With DFT (r2SCAN), we obtain for Si-terminated fluorite CoSi2(100) with one adsorbed C atom per cell (113 Å² surface cell) (remark: the bare face reconstructs in this cell) a mean Si-C nearest-neighbour distance for bonds between added atoms and the substrate of 1.94 angstrom.